DFT results

calcium mercury cadmium oxide (Ca14HgCdO16) (P4/mmm, tetragonal), yttrium at the calcium position | r2SCAN, against HSE06's band edges | EC − ED: 0.57 eV | depth of the defect's deepest level from the nearer band edge: 0.57 eV
wurtzite InP, fluorine interstitial | r2SCAN+rVV10, against HSE06's band edges | EC − ED: 1.38 eV | acceptor level above the VBM: 0.10 eV | depth of the defect's deepest level from the nearer band edge: 0.10 eV
Ag2SnTe2S (Cmc2_1, orthorhombic), palladium at the silver position | r2SCAN+rVV10, against HSE06's band edges | EC − ED: 0.46 eV | acceptor level above the VBM: 0.54 eV | depth of the defect's deepest level from the nearer band edge: 0.13 eV
Te3SeO8 (P-1, triclinic), indium at the selenium position | r2SCAN+rVV10, against HSE06's band edges | EC − ED: 2.98 eV | acceptor level above the VBM: 0.99 eV | depth of the defect's deepest level from the nearer band edge: 1.16 eV
Sr2GeO4 (Pna2_1, orthorhombic), cobalt interstitial | r2SCAN, against HSE06's band edges | EC − ED: 1.27 eV | acceptor level above the VBM: 4.44 eV | depth of the defect's deepest level from the nearer band edge: 2.56 eV
monoclinic ZrO2 (P2_1/c, monoclinic), tantalum at the zirconium position | r2SCAN, against HSE06's band edges | EC − ED: 0.90 eV | depth of the defect's deepest level from the nearer band edge: 0.90 eV
AgCuCdGeSe4 (I-4, tetragonal), sodium interstitial | a hydrogen-like model (on r2SCAN's band mass) (remark: a hydrogen-like estimate) | EC − ED: 0.01 eV | depth of the defect's deepest level from the nearer band edge: 0.01 eV
gallium tin oxide (Ga4SnO8) (C2/m, monoclinic), lithium interstitial | a hydrogen-like model (on r2SCAN's band mass) (remark: a hydrogen-like estimate) | EC − ED: 0.04 eV | depth of the defect's deepest level from the nearer band edge: 0.04 eV